Calculated properties

We ran DD-PBE0 on HSE06 geometries on the point defect Ni_Si in 4H-SiC (4H polytype, charge 0, spin 1, on the hexagonal site of Si, about Cs symmetry, nucleus: C with 4 Si at 1.88 to 1.89 Å, 4.75 Å from the atom with the most spin) and found that its isotropic ¹³C hyperfine coupling a is 5.47 MHz, its axial ¹³C hyperfine coupling b (A∥ = a + 2b) is 1.23 MHz and its net spin on the atom (in its Voronoi cell) is 0.022 electrons.

When F on C's site in C in Fd-3m (charge -1, spin 1, about C3v symmetry, nucleus: C with 4 C at 1.53 to 1.55 Å, 2.34 Å from the atom with the most spin, mean of 6 alike) is calculated with PBEsol on HSE06 geometries, the isotropic ¹³C hyperfine coupling a is 13.8 MHz, the axial ¹³C hyperfine coupling b (A∥ = a + 2b) is 1.44 MHz and the net spin on the atom (in its Voronoi cell) is 0.025 electrons.